Simulation summary

## orthorhombic Rb3Br2Cl in #63
TASK results
hole mass (harmonic mean over directions): 2.408 m_e

## cubic Li3SeO4F in #215
r2SCAN results
remark: doubtful
hole mass (harmonic mean over directions): 3.832 m_e

## BaRaSe2 in P4/mmm, 1 + 1 superlattice
GAM results
hole mass (harmonic mean over directions): 0.519 m_e

## trigonal Ca3Li2Zn2P4 in #164
mBEEF results
hole mass (harmonic mean over directions): 0.330 m_e